Formula; Space group; Case; Functional; Remark; Result
uncovered (110) face of tantalum; -; "F atom (in F4W; bonded to W, and to Ta of the surface; one of 3 alike) of reacted WF6 (split into F4W (on Ta) and 2 × F (on Ta)), surface coverage 0.81 nm⁻²"; PBEsol ΔSCF on r2SCAN+rVV10 geometries; "not checked against measurements; other products may be lower"; F 1s binding energy shift relative to F bonded to W in gas-phase WF6 (work function of the adsorbate-free surface added) -3.07 eV
the second transition state in the aqueous cleavage of the Si-Ge bond of Si(GeH3)(OH)F-GeH3 (a cluster model of SiGe) by HF; -; "3 further explicit waters, etchant at 1 mol/L, associative path; at this point: Si-Ge breaks"; ωB97M-V/SMD//B3LYP-D4; -; "Si-Ge Wiberg bond order (bond to the leaving group) 0.17; IAO atomic charge at the Si centre 1.59 e; charge of the departing Ge atom in the intrinsic atomic orbital basis -0.38 e"
gaseous Cr(PF3)2; -; name: bis(trifluorophosphine)chromium; G0W0@ωB97X-D3(BJ)//ωB97X-D3(BJ); not checked against measurements; "ionization energy of occupied level 7, counted from the highest, degenerate levels grouped 12.4 eV; ionization energy of occupied level 8, counted from the highest, degenerate levels grouped 13.2 eV; ionization energy of occupied level 9, counted from the highest, degenerate levels grouped 15.2 eV; ionization energy of occupied level 10, counted from the highest, degenerate levels grouped 15.5 eV; ionization energy of occupied level 11, counted from the highest, degenerate levels grouped 15.9 eV; ionization energy of occupied level 12, counted from the highest, degenerate levels grouped 16.8 eV"
hydroxylated monoclinic HfO2(-111) with 2.3 terminal and 2.3 bridging OH/nm²; -; reaction O-H* + SiMe3(NHSiMe3) → O-SiMe3* + SiMe3(NH2) (first ligand exchange), 1.31 nm² supercell; rev-vdW-DF2//r2SCAN+rVV10; "not checked against measurements; other bonds change too"; "net reaction energy including product desorption, from separated reactants to separated products -0.79 eV; energy of reaction from isolated reactants to adsorbed products, before any product desorbs -1.86 eV; product desorption energy 1.07 eV"
C₃≡Si• centre near the nitrided SiO2/4H-SiC interfaces on the polar faces; -; 0.7 Å into the 4H-SiC from interface 1, the Si face, (0001), of 4H-SiC against nitrided SiO2, total charge 0, reaction: Si-F + H2O → Si-OH + HF; r2SCAN + harmonic transition-state theory; "one path at one site in one model; an end point may not be fully relaxed; only H's modes are counted, with one too many at the saddle; no tunnelling; not checked against measurements"; "hydrogen/deuterium rate ratio of the back reaction at 125 °C 1.8; hydrogen/deuterium rate ratio of the back reaction at 400 °C 1.4"
interstitial O atom in the vicinity of the a-ZrO2/a-Al2O3 interface; -; 5.3 Å inside a-ZrO2 from interface 1, Zr coordination number 3 (q = +2) and 3 (q = -2); HSE; "one site in one model; a metastable level; not converged with the cell's size; its depth differs with its charge; this method missed its lab check; includes rebonding"; "ε_vert(-1→-2) − E_VBM(a-ZrO2) 3.02 eV; Franck-Condon relaxation energy in charge state -2 after the vertical transition from -1 1.55 eV; mass-weighted distortion ΔQ (-1/-2) 18.9 amu^½ Å"
TiTaN2; I41/amd; Bi-for-Ti substitution, atomically ordered alloy; r²SCAN; -; "Bader charge on Bi 1.67 e; μ(Bi) 0 μ_B; relaxation volume 15.4 Å3; minimum Bi-N distance 2.31 angstrom"
first transition state in the aqueous cleavage of the Si-Ge bond of SiH-Ge at a corner of a ten-atom cage cut from silicon and capped with H, as on a (111) face, with Si elsewhere (a cluster model of SiGe) by HF; -; "3 further explicit waters, etchant at 1 mol/L, associative path; at this point: Si-F forms and H transfer"; B3LYP-D4/C-PCM; -; "Si–Ge(leaving group) distance 2.625 angstrom; modulus of the imaginary frequency ωi 84 cm-1; forming Si–F bond distance 1.831 angstrom; angle between the forming bond and the leaving-group bond 178 degrees"
Al7BN8; Cm; Cd on Al's site, an ordered alloy, on the 4b site with 4 N neighbours at a mean 1.90 Å; r2SCAN with HSE06 band edges; "an unsure finite-size correction; the host's gap may be too narrow; this method missed its lab check"; "transition level ε(3+/2+) measured from the VBM 0.33 eV; transition level ε(3+/2+) measured down from the CBM 4.75 eV"
the aqueous cleavage of the Si-N bond of Si(OH)3-NHSiF3 (a cluster model of silicon nitride) by OH⁻; -; 3 further explicit waters, etchant at 1 mol/L, associative path; PBE0-D3(BJ)/SMD//B3LYP-D4; "this method missed its lab check; the change with temperature is unreliable; ωB97M-V's Si-N barriers are far below those from measured etch rates"; log10 of the per-bond transition state theory rate in s⁻¹ at 80 °C in 1 M etchant 2.8
N vacancy near the heterointerface of Al0.5Ga0.5N grown pseudomorphically on GaN(0001); -; GaN side of interface 2, the N-face (000-1) of GaN facing Al0.5Ga0.5N, 6.2 Å in, 4 Ga neighbours; HSE; "one site in one model; this method missed its lab check"; isotropic hyperfine coupling constant A_iso of the 69Ga nucleus with the most spin density, charge state +2 72.8 MHz
wurtzite GaN; P63mc; Al on Ga's site next to Mn on Ga's site, charge +1, spin 3/2, about C1 symmetry, nucleus: Ga with 4 N at 1.94 to 2.00 Å, 3.2 Å from the atom with the most spin; PBEsol on HSE06 geometries; -; "e²qQ/h for ⁶⁹Ga 15.7 MHz; site spin magnetisation (Voronoi-cell integration) 0.013 electrons"